Computed values

Task: estimate the transition-state theory on optB88-vdW//r2SCAN+rVV10 (no better than guessing on published processes) result for the initial uptake of MoCl5 after the inhibitor butyl(dimethylamino)dimethylsilane (100 Pa; a layer with a one-molecule gap in each cell wherever it stays) on clean TiN(100) vs. a-SiO2 with 4.1 OH/nm² (under 10 Pa of precursor) (remark: r2SCAN+rVV10 missed its lab check on sticking probabilities; first steps on ideal surfaces, not a film's selectivity; one patch of a glass that a learned potential made; the slab has a lower form; this approach missed its lab check on selectivity; uptake on SiO2 is rough; uptake on TiN(100) may be too high).
Answer: orders of magnitude in uptake-rate ratio, TiN(100) over SiO2, at 250 °C 3.4 and orders of magnitude in uptake-rate ratio, TiN(100) over SiO2, at 400 °C 3.8